| Crystal | Symmetry | Case | Theory | Remark | Result |
|---|---|---|---|---|---|
| cubic columbium (Nb) | Im-3m | Mo impurity | RPBE on r²SCAN geometries | the same calculation in r2SCAN missed its lab check on differences between solutes | Q<sub>vac</sub> (equilibrium, from the most stable site) 3.68 eV |
| first activated complex in the rupture of the Si-O bond of the SiO<sub>2</sub> model cluster Si(OSiH<sub>3</sub>)<sub>2</sub>(OH)-OH by the combined action of HF and H<sub>3</sub>O⁺ in aqueous medium | - | 3 further explicit waters, etchant at 1 mol/L, its parts already together, associative path; at this point: Si-F forms and H transfer | B3LYP-D4/C-PCM | - | length of the Si–O bond to the leaving group 1.658 angstrom; modulus of the imaginary frequency ω<sub>i</sub> 228 cm^-1; bond-forming Si–F distance 2.224 angstrom; angle between the forming bond and the leaving-group bond 80 degrees |
| Ge in place of one Co atom 4.0 Å below the ferromagnetic Co(0001) surface | - | - | RPBE on rescaled rev-vdW-DF2 geometries | the same calculation in rev-vdW-DF2 missed its lab check on pure metals | Ge_Co defect formation energy (μ_Ge from solid Ge, μ_Co from ferromagnetic bulk Co) -0.15 eV |
| P substituting for Al at the (101)[010] symmetric tilt grain boundary in θ-CuAl2 | - | one solute atom per 0.92 nm² | RPBE | not checked against measurements; a lower structure of the clean boundary exists | free-surface minus interface segregation energy per solute atom (Rice-Wang, negative = embrittling), with the solute at its as-cleaved surface site -0.30 eV |
| gallium mononitride (GaN) | - | As substituting for Ga (AsGa), charge +1, spin 1/2, about C3v symmetry, nucleus: N with 3 Ga at 1.93 Å and 1 As at 2.16 Å, with the most spin | PBEsol on HSE06 geometries | this charge is never the stable one | isotropic ¹⁴N hfcc 83.1 MHz; axial part b of the ¹⁴N hyperfine interaction (A∥ = a<sub>iso</sub> + 2b) 13.9 MHz; C<sub>Q</sub>(¹⁴N) 1.09 MHz; atomic spin population (Voronoi partitioning) 0.290 electrons |
| Si(001)-2×1 surface without adsorbates | - | band of the symmetric Si-H stretch of SiH3 bonded to Ge (one mode per cell) at the reacting site after the step SiH4(g) → SiH3* + H* (at neighbouring atoms of two dimers in one row (bare Ge and bare Ge)), 2.4 nm² cell | DFT-PBEsol | not checked against measurements; the product may have lower forms; rough, from few k-points | IR band intensity per simulation cell (sum over both field directions parallel to the surface) 27 km/mol |
| amorphous indium gallium oxide with an atomic In:Ga ratio of 1:1 | - | O atom (bonded to 2 In and 1 Ga; to 3 In and 1 Ga without the defect; 2.85 Å from the defect) at interstitial H (charge -1; as a hydroxyl; nearest metals Ga at 2.5 Å, In at 2.6 Å, In at 2.8 Å, In at 2.9 Å and In at 3.0 Å) | DFT-r2SCAN | such values missed their lab check; a learned potential made the glass; metals trap two of the electrons, and in HSE06 such forms are almost never as stable as charge +1; includes a lasting rearrangement of the glass | ¹⁷O quadrupolar coupling constant C_Q 5.52 MHz; asymmetry parameter η of the electric field gradient tensor 0.55 |
| amorphous 2:1:2 indium-gallium-zinc oxide | - | Zn atom (neighbours O at 1.92, 1.95, 1.99 and 2.04 Å; nearest metal Zn at 2.92 Å), defect-free, quenched sample 2 | HSE06 ΔSCF on r²SCAN geometries | not checked against measurements; a learned potential made the glass | E<sub>B</sub>(Zn 2p) − ⟨E<sub>B</sub>(Zn 2p, defect-free film)⟩ -0.18 eV |